Simulation summary

Q: What does a dielectric-dependent hybrid+SOC give for the interface of Pb0.5Ba0.5HfO3 with LaIn0.5Sc0.5O3, strained to Ca0.5Pb0.5ZrO3 (001) (remark: this method failed a lab check: barrier for electrons)?
A: The electron barrier from the first layer into the second is 2.047 eV.

Task: estimate the r2SCAN+rVV10 result for Fm-3m SrO(100) on I4/mmm Bi2O2Te(112).
Answer: work of separation 0.84 J/m², shortest distance across 2.24 Å and interface dipole -1.72 eV

Task: estimate the dielectric-dependent PBE0 result for a 3C-SiC channel with a Ti0.8Al0.2O1.9 dielectric (remark: a learned potential made the glass; this method failed its lab check).
Answer: calculated insulator gap 4.719 eV

Q: What does r2SCAN+rVV10 give for Ni(111) on Ta3N5(110) (pseudobrookite structure) (remark: this method failed its lab check)?
A: The work of separation is 2.18 J/m², the work of adhesion (at most twice the metal's surface energy) is 2.18 J/m² and the contact angle is 97 degrees.